First-principles data

Q: What does DFT-PBEsol give for Ni2Cu2In3 (space group Fmm2)?
A: The density of states within about 0.4 eV of the Fermi level is 0.403 states/eV per atom.

Q: What does DFT-r2SCAN give for a neutral Ir vacancy (V_Ir) in LaIr4B4 (space group P42/n) (36-atom supercell)?
A: The density of states within about 0.4 eV of the Fermi level is 0.324 states/eV per atom.

Task: estimate the rMS-RPBEl result for an Au-on-Pd substitution (Au_Pd) (next to 5 Al and 7 Pd) in Pd5Al3 (space group Pbam) (1 out of 20).
Answer: density of states within about 0.4 eV of the Fermi level 0.340 states/eV per atom

Task: estimate the DFT-PBEsol result for a neutral Pt vacancy (9-fold site) in LaPt3Sb (space group I4mm) (25-atom cell).
Answer: density of states within about 0.4 eV of the Fermi level 0.564 states/eV per atom

Q: What does BEEF-vdW give for a neutral B interstitial (B_i) in Ag5Pb2O6 (space group P-31m) (26-atom supercell)?
A: The density of states within about 0.4 eV of the Fermi level is 0.077 states/eV per atom.

Task: estimate the MS1 result for a vanadium-on-Mo substitution in Ta2WMo (space group Fm-3m) (1 out of 8).
Answer: density of states within about 0.4 eV of the Fermi level 0.799 states/eV per atom

Q: What does TM give for a neutral In vacancy (next to 5 Ag and 6 In) in NiAg3In6 (space group P3m1) (30-atom cell)?
A: The density of states within about 0.4 eV of the Fermi level is 0.344 states/eV per atom.

Task: estimate the BEEF-vdW result for an Ag-on-Pd substitution (Ag_Pd) in Pd2Cu13 (space group P-1) (1 out of 4).
Answer: density of states within about 0.4 eV of the Fermi level 0.302 states/eV per atom

Task: estimate the DFT-PBEsol result for a neutral Sc vacancy (V_Sc) (site 3 of 3) in Sc3PTe (space group P-1) (30-atom supercell).
Answer: density of states within about 0.4 eV of the Fermi level 0.829 states/eV per atom

Q: What does DFT-PBEsol give for As substituting for Sn in a sheet of TiNiSnS3 (1 in 6)?
A: The density of states within about 0.4 eV of the Fermi level is 0.427 states/eV per atom.

Q: What does HSE12s give for a neutral Ni vacancy (V_Ni) (14-fold site) in IrCoNi2Al4 (space group I4mm) (32-atom supercell)?
A: The density of states within about 0.4 eV of the Fermi level is 0.173 states/eV per atom, the spin polarisation near the Fermi level is 17.87 %, the net spin moment of the cell is 9.309 μB and the largest spin moment on one atom is 1.689 μB.

Task: estimate the DFT-PBEsol result for a Mg-on-Pd substitution (Mg_Pd) (site 1 of 2) in D022 TaPd3 (1 out of 27).
Answer: density of states within about 0.4 eV of the Fermi level 0.416 states/eV per atom